Calculated properties

1. the transition state of the gas-phase ligand exchange SiH2(CH3)(N(CH3)2) + BH3 → SiH3N(CH3)2 + BH2CH3, singlet path: ωB97X-D3(BJ) magnitude of the imaginary frequency 184 cm-1, Si-B distance (additional bond between the two reactants) 2.39 Å, Si-B Mayer bond order (additional bond between the two reactants) 0.25, total Hirshfeld charge on the first reactant's atoms 0.21 e
2. the transition state of the gas-phase protolysis BH2Br + H2 → BH3 + HBr, singlet path: ωB97X-D3(BJ) magnitude of the imaginary frequency 640 cm-1, B-H distance (additional bond between the two reactants) 1.50 Å, B-H Mayer bond order (additional bond between the two reactants) 0.18, total Hirshfeld charge on the first reactant's atoms -0.10 e